Calculated properties

With ωB97M-V//ωB97X-D3(BJ), we obtain for gaseous H2NCH2CH2NH2 (name: ethylenediamine) a change in the cation's energy on relaxing from the neutral's geometry of -1.06 eV. With ωB97M-V//ωB97X-D3(BJ), we obtain for gaseous SiF2(NEt2) (name: (diethylamido)difluorosilicon) a change in the cation's energy on relaxing from the neutral's geometry of -1.21 eV and a change in the anion's energy on relaxing from the neutral's geometry of -0.90 eV. With ωB97M-V//ωB97X-D3(BJ), we obtain for gaseous SiCl2(OH)2 (name: dichlorodihydroxysilane) a change in the cation's energy on relaxing from the neutral's geometry of -0.69 eV. With ωB97M-V//ωB97X-D3(BJ), we obtain for gaseous WF(NH2) (name: amidofluorotungsten) (remark: a ground state's spin is unsure) a change in the cation's energy on relaxing from the neutral's geometry of -0.17 eV and a change in the anion's energy on relaxing from the neutral's geometry of -0.64 eV. Calculations on gaseous GeCl3(acac) (name: (acetylacetonato)trichlorogermane) with ωB97M-V//ωB97X-D3(BJ) yield a change in the cation's energy on relaxing from the neutral's geometry (the cation is rearranged) of -0.72 eV and a change in the anion's energy on relaxing from the neutral's geometry of -0.51 eV. Calculations on gaseous LaCl3(AsH3) (name: (arsine)trichlorolanthanum) with ωB97M-V//ωB97X-D3(BJ) yield a change in the cation's energy on relaxing from the neutral's geometry of -1.61 eV and a change in the anion's energy on relaxing from the neutral's geometry of -0.51 eV. With ωB97M-V//ωB97X-D3(BJ), we obtain for gaseous BiI3 (name: bismuth triiodide) a change in the cation's energy on relaxing from the neutral's geometry (the cation is rearranged) of -0.53 eV and a change in the anion's energy on relaxing from the neutral's geometry of -1.19 eV. Calculations on gaseous ReO2Cl (name: chlorodioxorhenium) with ωB97M-V//ωB97X-D3(BJ) yield a change in the cation's energy on relaxing from the neutral's geometry of -0.14 eV and a change in the anion's energy on relaxing from the neutral's geometry of -0.25 eV. Calculations on gaseous RhH2Cl (name: chlorodihydridorhodium) with ωB97M-V//ωB97X-D3(BJ) (remark: a species has a lower, rearranged form; a ground state's spin is unsure) yield a change in the cation's energy on relaxing from the neutral's geometry (the cation is rearranged) of -0.38 eV. Calculations on gaseous Se(NMe2)(OH) (name: (dimethylamido)(hydroxo)selenium) with ωB97M-V//ωB97X-D3(BJ) yield a change in the cation's energy on relaxing from the neutral's geometry of -0.89 eV. Calculations on gaseous Ga(OMe)3 (name: trimethoxogallium) with ωB97M-V//ωB97X-D3(BJ) yield a change in the cation's energy on relaxing from the neutral's geometry (the cation is rearranged) of -1.29 eV. With ωB97M-V//ωB97X-D3(BJ), we obtain for gaseous InH2(OMe) (name: dihydrido(methoxo)indium) a change in the cation's energy on relaxing from the neutral's geometry of -0.77 eV and a change in the anion's energy on relaxing from the neutral's geometry of -0.55 eV. With ωB97M-V//ωB97X-D3(BJ), we obtain for gaseous FeCpEt(CO) (name: carbonyl(cyclopentadienyl)(ethyl)iron) (remark: a ground state's spin is unsure) a change in the cation's energy on relaxing from the neutral's geometry of -0.22 eV. With ωB97M-V//ωB97X-D3(BJ), we obtain for gaseous SbHF2 (name: difluorohydridoantimony) a change in the cation's energy on relaxing from the neutral's geometry (the cation is rearranged) of -1.69 eV. Calculations on gaseous PtCl(CO)2 (name: dicarbonylchloroplatinum) with ωB97M-V//ωB97X-D3(BJ) yield a change in the cation's energy on relaxing from the neutral's geometry of -0.37 eV and a change in the anion's energy on relaxing from the neutral's geometry of -0.79 eV. Calculations on gaseous AsN (name: arsenic mononitride) with ωB97M-V//ωB97X-D3(BJ) yield a change in the cation's energy on relaxing from the neutral's geometry of -0.08 eV and a change in the anion's energy on relaxing from the neutral's geometry of -0.11 eV. Calculations on gaseous Si(OtBu)3 (name: tris(tert-butoxo)silicon) with ωB97M-V//ωB97X-D3(BJ) yield a change in the cation's energy on relaxing from the neutral's geometry of -1.58 eV and a change in the anion's energy on relaxing from the neutral's geometry of -1.05 eV. Calculations on gaseous Al(tBu) (name: (tert-butyl)aluminium) with ωB97M-V//ωB97X-D3(BJ) yield a change in the cation's energy on relaxing from the neutral's geometry of -0.27 eV. Calculations on gaseous TaCl4(NEtMe) (name: tetrachloro(ethylmethylamido)tantalum) with ωB97M-V//ωB97X-D3(BJ) (remark: the ion is at best metastable) yield a change in the cation's energy on relaxing from the neutral's geometry of -1.24 eV. With ωB97M-V//ωB97X-D3(BJ), we obtain for gaseous MoCl(CO) (name: carbonylchloromolybdenum) a change in the cation's energy on relaxing from the neutral's geometry of -0.42 eV. With ωB97M-V//ωB97X-D3(BJ), we obtain for gaseous GeBr2I2 (name: dibromodiiodogermane) a change in the cation's energy on relaxing from the neutral's geometry of -0.57 eV and a change in the anion's energy on relaxing from the neutral's geometry of -0.92 eV. Calculations on gaseous GeH(NH2) (name: amidohydridogermanium) with ωB97M-V//ωB97X-D3(BJ) yield a change in the cation's energy on relaxing from the neutral's geometry of -0.36 eV. With ωB97M-V//ωB97X-D3(BJ), we obtain for gaseous TaH4 (name: tantalum tetrahydride) a change in the cation's energy on relaxing from the neutral's geometry of -0.11 eV and a change in the anion's energy on relaxing from the neutral's geometry of -0.07 eV. Calculations on gaseous Mo(CO)4(SMe2) (name: tetracarbonyl(dimethyl sulfide)molybdenum) with ωB97M-V//ωB97X-D3(BJ) yield a change in the cation's energy on relaxing from the neutral's geometry of -0.33 eV and a change in the anion's energy on relaxing from the neutral's geometry of -0.11 eV.